DFT results

DFT-r2SCAN gives the titanium tantalum aluminum carbide TiTaAlC (space group P6_3mc) an energy of formation of -0.77 eV per atom.
PET-OMAD-S+D3(BJ) (machine-learned potential) predicts that the indium aluminum gallium oxide In2AlGaO6 (space group R3) (+2.4% biaxial strain in the (0001) plane) has a volume of 11.0 Å³ per atom.
HSE06@PBE gives ordered Cd0.75Zn0.25Te (space group Cm) (+3% biaxial strain in the (001) plane, other dimensions held) a theoretical band gap of 1.17 eV.
DFT-r2SCAN gives simple cubic bismuth (space group Pm-3m) (remark: doubtful: it includes the strain energy of another functional's geometry) an energy relative to the C2/m structure of -15.99 meV/atom.